DFT (PBEsol) gives AlY₄SiNO₈ [P2₁/c] a bulk modulus K of 142 GPa.
DFT (PBEsol) predicts that Cu₅Co [P2/m] has a bulk modulus K of 179 GPa.
DFT (PBEsol) predicts that Fe₄TiHf [P3̄m1] has a bulk modulus K of 153 GPa.
MACE-MPA-0 (machine-learned potential) gives Mo2RuCo [P4/mmm] a bulk modulus K of 267 GPa.
PET-MAD-S 1.6+D3(BJ) (machine-learned potential) gives BiAg₂ScS₄ [P2/m] a bulk modulus K of 73 GPa.
PET-OMat-S (machine-learned potential) predicts that PdTiGe [P6̄m2] has a bulk modulus K of 140 GPa.
MACE-MPA-0 (machine-learned potential) gives Zn₂Au₄ScMg [R3̄m] (R3̄m site ordering, fraction of unlike pairs = 50%) a bulk modulus K of 93 GPa.
PET-OMat-S (machine-learned potential) predicts that NiTiGe [P6̄m2] (same cell size and shape as TiIrGe) has a bulk modulus K of 98 GPa.
rVV10 gives C₆H₈FNSe₂ [P4₁] a bulk modulus K of 15 GPa.
r2SCAN meta-GGA gives Al₆Ge₅ [R3̄c] a bulk modulus K of 75 GPa.
MACE-MPA-0 (machine-learned potential) predicts that Al₄RuNiCo₂ [Pmm2] has a bulk modulus K of 187 GPa.
DFT (PBEsol) gives YHfPt2 [P4/mmm] a bulk modulus K of 144 GPa.
SevenNet-l3i5 (machine-learned potential) gives MoNb₄Si₃ [I4/mcm] a bulk modulus K of 188 GPa.
PET-MAD-S 1.6 (machine-learned potential) predicts that Ag₂MgGeSe₄ [P1] has a bulk modulus K of 47 GPa.
r2SCAN meta-GGA gives Hf5Pt4Au [P4/mmm] (on the lattice of Ti5Pt4Au) a bulk modulus K of 321 GPa.
PET-MAD-S 1.6 (machine-learned potential) predicts that PbSiCl₆ [Fm3̄m] has a bulk modulus K of 32 GPa.